{"compound": "Ni5PtSi3", "space_group": "Amm2", "method": "DFT (PBEsol)", "average distance d_avg from Ni to the 4 nearest atoms [Å]": 2.372}